Calculated properties

Li4Ca3Si2N6 (space group C2/m), temperature: 300, mass of: Ca, mass: 7.0; Boltzmann equation in the hybrid HSE06, with Ca's mass set to 7; average κ_L at 300 K (HSE06 BTE, one element's mass modified): 6.89 W m⁻¹ K⁻¹; largest eigenvalue of the κ_l tensor at 300 K (Peierls–Boltzmann equation, HSE06, mass of one species rescaled): 7.29 W m⁻¹ K⁻¹; HSE06 Boltzmann-transport lattice thermal conductivity κ_l along the poorest-conducting direction at 300 K after mass substitution on one element: 6.57 W m⁻¹ K⁻¹; phonon thermal conductivity anisotropy (highest/lowest direction) at 300 K from the Boltzmann equation in HSE06, with mass substitution on one element: 1.11; isotopically pure κ_lat at 300 K (orientational average, phonon BTE, HSE06, mass substitution on one element): 6.95 W m⁻¹ K⁻¹; HSE06-BTE average phonon linewidth normalized by frequency at 300 K with mass substitution on one element: 2.12 %
Ga1 Li1 Mo2 O8 (space group P-1); Slack's formula on r2SCAN's elastic constants; lattice thermal conductivity estimated with the Slack equation at 300 K: 1.93 W m⁻¹ K⁻¹
Mn2 O5 V1 (space group Pnma); derived from displacements and Berry phases for the dielectric response (r2SCAN+U); frequency of the softest polar mode: 88 cm^-1
O8 Sn1 Ti3 (space group P2); r2SCANh; total magnetic moment per atom: 0.0 μB/atom
Cd1 Rb2 Sn1 Te4 (space group I-42m); r²SCAN; cell volume per atom: 37 Å3/atom
Ag5 Mg1 (space group P-62m), (10-10) face; r²SCAN; work function φ: 4.1 eV
Ba1 In2 Ir1 (space group Cmcm), (112) face; r2SCAN+rVV10; work function φ: 3.3 eV
Cu2InGaTeS3 (space group P1), temperature: 600, bands: hse06, carriers: holes, doping: 19; AMSET without the carriers' screening of phonons (r2SCAN's bands fitted to HSE06's, without spin-orbit coupling); Seebeck coefficient calculated with AMSET at 600 K and a hole concentration of 10¹⁹ cm⁻³: 479 μV K⁻¹; AMSET-calculated p-type power factor maximized over carrier concentration at 600 K: 27.5 μW/(cm K²); doping-optimised p-type AMSET power factor along the most favourable axis at 600 K: 29.1 μW/(cm K²); best-to-worst-axis S²σ ratio at 600 K from AMSET, at the hole concentration that maximises the best-axis S²σ: 1.1; peak p-type ZT at 600 K with an assumed lattice thermal conductivity: 0.90
O6 Sn3 W1 (space group P63); r2SCAN+rVV10, without spin-orbit coupling, over all directions; effective mass of electrons: 1.65 m₀
tetragonal BaO2; r2SCAN0; computed bandgap: 4.7 eV
MnNi6Ge (space group Fm-3m); r²SCAN; intermediate-to-maximum principal plasma frequency ratio: 1; solar absorption efficiency of a flat surface: 36 %; daylight transmittance at a film thickness of 10 nm: 16.8 %; −ε_1/ε_2 at 555 nm: 0.23; optical reflectance for 555 nm light: 62 %; reflectivity difference ΔR between polarisations at λ = 555 nm: 0 points
B2 O12 Pb6 W1 (space group Cmcm); r2SCAN+rVV10; crystallographic density D_x: 8.05 g/cm³; energy relative to competing phases: 2 meV atom⁻¹; cohesive energy (E_coh): 5.38 eV/atom; vs measured: density 7.948 g/cm³ (calculated from crystal cell)
Nb1 Pd1 Ti2 (space group P4/mmm); r²SCAN; bulk modulus B: 153 GPa
Ag1 I3 Pb1 (space group Cmc21); HSE06+D3; total magnetic moment per atom: 0.0 μB/atom
C38-type MnAlGe, j: 0.6, double counting: fixed, bands: r2scan, kelvin: 600; r2SCAN+DMFT at 600 K with J = 0.6 eV and a fixed double counting; resistivity change with the assumed scattering rate scaled by 0.1: 4 %; paramagnetic-state power factor at 600 K from dynamical mean-field theory: 0.6 μW/(cm K²); paramagnetic DMFT electronic thermal conductivity at 600 K: 5.2 W m⁻¹ K⁻¹
β-BaZr(PO4)2, (0001) face; r²SCAN; ionization potential (IP): 5.3 eV
Al3 Nb2 Ru1 (space group P63/mmc); r²SCAN; E_f: -0.5 eV/atom
Al13 Ba7 (space group P-3m1); r²SCAN; shear modulus G: 31 GPa; elastic modulus (E): 73 GPa
Co1 In2 Si2 (space group C2/m); r²SCAN; crystallographic density D_x: 6.60 g/cm³; energy relative to competing phases: 353 meV atom⁻¹; cohesive energy (E_coh): 3.66 eV/atom; density of states at the Fermi level: 0.48 per eV per atom
Be1 Pd6 Sb2 (space group P-62m); r²SCAN; crystallographic density D_x: 10.47 g/cm³; energy relative to competing phases: 7 meV atom⁻¹; cohesive energy (E_coh): 4.19 eV/atom; density of states at the Fermi level: 0.26 per eV per atom
Cd1 N1 Sm3 (space group Pm-3m); HSE06; crystallographic density D_x: 7.91 g/cm³; energy relative to competing phases: -43 meV atom⁻¹
Cu2 Ge1 Mg1 Se3 Te1 (space group Cm); r²SCAN; r2SCAN Boltzmann-transport lattice thermal conductivity κ_l along the best-conducting direction at 300 K: 4.75 W m⁻¹ K⁻¹
Ag1 Al1 Se4 Zn2 (space group I-42m); ensemble Monte Carlo (on r2SCAN's valleys corrected by HSE06); (v_peak − v_d(2E_peak))/v_peak for electrons: 28 %; electron peak velocity v_peak: 1.87 10⁷ cm/s; field E at which electron v_d reaches 90% of v_max: 27 kV/cm; Monte Carlo electron mobility along the field: 760 cm²/Vs; electric field at peak electron drift velocity: 35 kV/cm; electron ⟨E⟩ at 100 kV/cm: 0.997 eV
Hf3TaAl2C2 (space group P3m1); r²SCAN; λ_ep⟨(ħω)²⟩ with the r²SCAN functional: 347 meV²; α²F-weighted log-average phonon energy from r2SCAN: 21.6 meV